Simulation summary

## InGaZnO4 (amorphous, low density, 4.75 g/cm³), H atom (of a hydroxyl; nearest O at 0.981 and 2.16 Å; its O has Ga at 1.97 Å (which has 4 O), In at 2.14 Å (5 O), Zn at 2.47 Å (4 O)) at interstitial H (charge +1; as a hydroxyl; nearest metals Ga at 2.4 Å, In at 2.7 Å, Zn at 2.9 Å, In at 2.9 Å and Zn at 3.2 Å)
HSE06 on r2SCAN geometries results
remark: such values missed their lab check, which had only other elements; a learned potential made the glass
quadrupole coupling C_Q of ²H: 0.250 MHz
field-gradient asymmetry η: 0.09